RuCo2NiSi8 in R3m by PET-OMat-S (machine-learned potential) -> lowest zone-centre optic mode frequency (negative when imaginary) 73.72 cm⁻¹
Bi2O2Se in I4/mmm, +1.6% biaxial strain in the (001) plane by PBEsol -> lowest zone-centre optic mode frequency (negative when imaginary) 27.95 cm⁻¹
RuCuAl2 in P4/mmm by PET-OMat-S (machine-learned potential) -> lowest zone-centre optic mode frequency (negative when imaginary) 141.2 cm⁻¹
La2Se2HI in Pmm2 by MACE-MPA-0+D3(BJ) (machine-learned potential) -> lowest zone-centre optic mode frequency (negative when imaginary) 26.47 cm⁻¹
CsCl-type nickel monoaluminide, under biaxial strain of -1.5% in the (001) plane by MACE-MPA-0 (machine-learned potential) -> lowest zone-centre optic mode frequency (negative when imaginary) 278.1 cm⁻¹
ordered Si0.5Ge0.5 in Pmma by PBEsol -> lowest zone-centre optic mode frequency (negative when imaginary) 92.44 cm⁻¹
TiVFe2 in P4/mmm by MACE-MPA-0 (machine-learned potential) -> lowest zone-centre optic mode frequency (negative when imaginary) 157.4 cm⁻¹
MgZnSn2O6 in Cm by rigid-ion Morse (force field) -> lowest zone-centre optic mode frequency (negative when imaginary) 110.3 cm⁻¹
gallium(III) phosphide, under biaxial strain of +2.4% in the (001) plane by MACE-MPA-0 (machine-learned potential) -> lowest zone-centre optic mode frequency (negative when imaginary) 315.8 cm⁻¹
Co4TiAl3 in Im-3m by PET-OMat-S (machine-learned potential) -> lowest zone-centre optic mode frequency (negative when imaginary) 171.8 cm⁻¹
sodium calcium orthosilicate in I-42m by SevenNet-0 (machine-learned potential) -> lowest zone-centre optic mode frequency (negative when imaginary) 93.52 cm⁻¹
MgCo6Ge3Si3 in P-6m2 by PET-OMat-S (machine-learned potential) -> lowest zone-centre optic mode frequency (negative when imaginary) -103.9 cm⁻¹